DFT results

trigonal LaLuO₃ (lanthanum lutetium oxide) (P3m1) was studied in SevenNet-l3i5 (machine-learned potential) (remark: without LO-TO splitting), where its highest optical phonon frequency at Γ equals 509 cm-1.
Within Stillinger-Weber (force field), orthorhombic S1 Se1 Te1 Zn3 (Imm2) (remark: without LO-TO splitting) is found to have a highest optical phonon frequency at Γ of 426 cm-1.
Within LDA, MgCdGa4O8 (F-43m) (remark: without LO-TO splitting) is found to have a highest optical phonon frequency at Γ of 753 cm-1.
hexagonal Ag1 Mn1 O2 (P6₃/mmc) was studied in PET-OMat-S (machine-learned potential) (remark: without LO-TO splitting), where its highest optical phonon frequency at Γ equals 554 cm-1.
Within GGA-PBE, trigonal C1 O8 Ti3 (P3m1) (remark: without LO-TO splitting) is found to have a highest optical phonon frequency at Γ of 1113 cm-1.
Within PET-OMat-S (machine-learned potential), trigonal As2 O6 Pt1 (P-31m) (remark: without LO-TO splitting) is found to have a highest optical phonon frequency at Γ of 608 cm-1.
Within PET-MAD-S 1.6 (machine-learned potential), Mg3GaC (Pm-3m) (remark: without LO-TO splitting) is found to have a highest optical phonon frequency at Γ of 564 cm-1.
Within LDA, orthorhombic ordered Sc₀.₇₅Al₀.₂₅N (Pmmm) (remark: without LO-TO splitting) is found to have a highest optical phonon frequency at Γ of 699 cm-1.
trigonal Al3 Ga1 In2 N6 (P3m1) was studied in PET-OMAD-S+D3(BJ) (machine-learned potential) (remark: without LO-TO splitting), where its highest optical phonon frequency at Γ equals 723 cm-1.
A nanosheet of ordered GaSe₀.₅S₀.₅ was studied in PET-OMAD-S (machine-learned potential) (remark: without LO-TO splitting), where its highest optical phonon frequency at Γ equals 332 cm-1.
Within GGA-PBEsol, orthorhombic MgSiP₂ (magnesium silicon diphosphide) (Pna2₁) (remark: without LO-TO splitting) is found to have a highest optical phonon frequency at Γ of 493 cm-1.
rhombohedral Mg1 Sn1 (R-3m) was studied in LDA (remark: without LO-TO splitting), where its highest optical phonon frequency at Γ equals 251 cm-1.
Within SevenNet-0 (machine-learned potential), monoclinic B4 Fe3 Ni1 (Pm) (remark: without LO-TO splitting) is found to have a highest optical phonon frequency at Γ of 707 cm-1.
PbC5 (P3m1) was studied in PET-MAD-S 1.6 (machine-learned potential) (remark: without LO-TO splitting), where its highest optical phonon frequency at Γ equals 1173 cm-1.
MgZnO2 (R3m) (+1.5% biaxial strain in the (0001) plane) was studied in GGA-PBE (remark: without LO-TO splitting), where its highest optical phonon frequency at Γ equals 519 cm-1.
rock-salt niobium(IV) carbide (+1.6% (001) biaxial strain) was studied in SCAN (remark: without LO-TO splitting), where its highest optical phonon frequency at Γ equals 527 cm-1. Experiment gives unstrained NbC (Fm-3m) a zone-centre TO phonon of 17 THz, or 567 cm⁻¹ (zone-centre optical mode, TO and LO not distinguished).